DFT results

- SnO₂:Ce (P42/mnm, 6.25% of the Sn sublattice, [Ce] = 1.7×10²¹ cm⁻³), periodic array of neutral dopants, at the undoped r2SCAN lattice, no spin-orbit coupling: TASK on r²SCAN geometries (remark: not checked against measurements) mean energy of the Ce f level in the conduction band (above the valence band edge) 3.14 eV, bottom of the Ce f level in the conduction band (above the valence band edge) 2.73 eV, top of the Ce f level in the conduction band (above the valence band edge) 3.65 eV, filling of the Ce f level in the conduction band 0.0 %, share on Ce of the Ce f level in the conduction band 94 %